Calculated properties

Within HSE06, Ti2Mo2N3(100) surface (space group I4/mmm) (film thickness 6.3 Å) is found to have a computed band gap Eg of 0.00 eV.

Within HSE06, PdNi2Al3 (space group P4/mmm) is found to have a computed band gap Eg of 0.00 eV.